DFT results

Calculations on Ga4PtRhSc2 (Amm2, no. 38) with DFT (r2SCAN) yield a field gradient Vzz (Pt) of 15.0 ×10²¹ V/m² and a field gradient's asymmetry (Pt) of 0.05.
Calculations on NiCoSi (Pnma, no. 62) with r2SCAN+SOC yield a magnetic anisotropy constant of 0.54 MJ/m³ and a magnetic anisotropy energy of 0.11 meV per magnetic atom.
Calculations on Cu(BF4)2 (cupric tetrafluoroborate) (C2/m, no. 12) with r2SCAN+rVV10 yield a rms displacement at 298 K (Cu, a) of 0.137 Å, a rms displacement at 298 K (Cu, b) of 0.191 Å, a rms displacement at 298 K (Cu, c) of 0.112 Å, a rms displacement at 298 K (B, a) of 0.128 Å, a rms displacement at 298 K (B, b) of 0.160 Å and a rms displacement at 298 K (B, c) of 0.120 Å.
Calculations on a missing Ga atom in Al2GaP3 (Cc, no. 9) with r2SCAN with HSE06 band edges (remark: further charges may be stable) yield a unpaired electrons (charge +3) of 0.00 and a unpaired electrons (charge +1) of 0.00.
With DFT (r2SCAN), we obtain for Au3Ag2Sr (P6/mmm, no. 191) a field gradient Vzz (Au) of -20.8 ×10²¹ V/m², a field gradient's asymmetry (Au) of 0.78, a quadrupole coupling size (Au) of 275 MHz and a highest NQR line (Au) of 151 MHz.
With DFT (r2SCAN), we obtain for IrRuKO6 (P312, no. 149) a field gradient Vzz (Ir) of 15.5 ×10²¹ V/m², a field gradient's asymmetry (Ir) of 0.00, a quadrupole coupling size (Ir) of 305 MHz and a highest NQR line (Ir) of 153 MHz.
With DFT (r2SCAN), we obtain for RbInSe2O8 (R-3, no. 148) (for T = 300 K) a lattice thermal conductivity (a) of 1.6 W/(m K) and a lattice thermal conductivity (b) of 1.6 W/(m K).
Calculations on AlMn3Ti2 (P6_3/mmc, no. 194) with DFT (r2SCAN) (remark: The state that began with all its spins parallel has lost its moments, and lies 181 meV per spin above this order in r2SCAN, which is far more than parallel spins do in the model. So its spins don't follow the model, and none of these values can be relied on) yield a Curie Weiss temperature of 1820 K.
Calculations on D023 hafnium trialuminide with r2SCAN+SOC (remark: The undoped crystal's own electrons and holes change the coefficient by 10 μV/K or more up to 10²¹ per cm³ at 300 K, up to 10²¹ at 600 K and up to 10²¹ at 900 K, and the second set's often at heavier doping and lower temperature too. Those values, of which some even have their sign reversed, hang on the overlap, and on giving electrons and holes the same relaxation time) yield a undoped Seebeck coefficient (a, 300 K) of 2 μV/K, a undoped Seebeck coefficient (a, 600 K) of 2 μV/K and a undoped Seebeck coefficient (a, 900 K) of 0 μV/K.
Calculations on PtV3Nb2 (P6_3/mmc, no. 194) with DFT (r2SCAN) yield a field gradient Vzz (Pt) of -5.45 ×10²¹ V/m² and a field gradient's asymmetry (Pt) of 0.00.
With DFT (r2SCAN), we obtain for AlPt4La (Cmmm, no. 65) a field gradient's asymmetry (La) of 0.15.
With hybrid DFT (HSE06), we obtain for V2NaBr8 (C2/m, no. 12) a calculated band gap of 0.2 eV.
Calculations on wurtzite-stannite Cu2HgGeS4 (Pmn21) with DFT (r2SCAN) yield a hole polaron mass of 0.84 m_e.
With r2SCAN+rVV10 shifted to the HSE06 gap, we obtain for PuTl3Rb3Br8 (R-3m, no. 166) a calculated onset above band gap of 0.12 eV, an onset of direct absorption at 10 per μm of 5.32 eV, a direct absorption at 589 nm of 2.4 per μm and an efficiency of an ideal solar cell 0.5 μm thick by direct absorption of 27.7 %.
Calculations on GaN/In0.1875Al0.8125N, (0001) orientation, at the in-plane lattice constant of GaN with HSE06+SOC (remark: this method failed a lab check: barrier for holes) yield a hole barrier from the first layer into the second of 0.381 eV.
Calculations on YbLiFr2Br6 (Fm-3m, no. 225) with hybrid DFT (HSE06) yield a calculated band gap of 2.4 eV.